We ran HSE06 hybrid DFT on Sr₂In₆Si (P3̄m1) and found that its near-Fermi-level density of states (DOS, window half-width ≈ 0.2 eV) is 0.393 states/eV per atom.
When Hf₄Zr₂FeAs₂ (Amm2) (ε = -3% along [010], all other strain components zero) is calculated with GGA-PBEsol, the near-Fermi-level density of states (DOS, window half-width ≈ 0.2 eV) is 0.894 states/eV per atom, the E_strained − E_unstrained is 12.83 meV per atom and the uniaxial stress (tension positive) is -7.562 GPa.
We ran r2SCAN meta-GGA on CrPd₃ (I4/mmm) (at 5 GPa) and found that its near-Fermi-level density of states (DOS, window half-width ≈ 0.2 eV) is 1.195 states/eV per atom, its near-EF spin polarization is 67.62 % and its largest local spin magnetic moment μ_spin is 3.463 μB.
When BaAu₂Si (R3m) is calculated with r2SCAN+rVV10, the near-Fermi-level density of states (DOS, window half-width ≈ 0.2 eV) is 0.489 states/eV per atom and the average Fermi velocity is 5.661 10⁵ m/s.
When Ge₃Si₄C₃ (Cm) ((100) plane strained biaxially by +1%) is calculated with HSE06 hybrid DFT, the near-Fermi-level density of states (DOS, window half-width ≈ 0.2 eV) is 0.075 states/eV per atom, the E_strained − E_unstrained is 2.022 meV per atom and the mean in-plane stress σ∥ (positive = tensile) is 2.123 GPa.
We ran r2SCAN meta-GGA on IrNi₇ (Fm3̄m) and found that its near-Fermi-level density of states (DOS, window half-width ≈ 0.2 eV) is 1.259 states/eV per atom, its near-EF spin polarization is -70.36 % and its largest local spin magnetic moment μ_spin is 0.892 μB.
We ran MS-B86bl on Ta2VSiC4 (P3m1) (on the lattice of Ta2NbSiC4) and found that its near-Fermi-level density of states (DOS, window half-width ≈ 0.2 eV) is 0.532 states/eV per atom.
We ran HSE06 hybrid DFT on indium bismuthide (InBi) (P4/nmm) ((110) plane strained biaxially by +1.6%) (remark: doubtful: the k-mesh, or the interpolation on it, may be too coarse) and found that its near-Fermi-level density of states (DOS, window half-width ≈ 0.2 eV) is 0.118 states/eV per atom.